Simulation summary

ZnCdHg<sub>8</sub>S<sub>10</sub> (C222, #21) by DFT (PBE) → mean separation ⟨d⟩ between zinc and its 4 closest neighbors 2.384 angstrom
Zn5HgS6 (Pm) by DFT (PBEsol) → mean separation ⟨d⟩ between zinc and its 4 closest neighbors 2.332 angstrom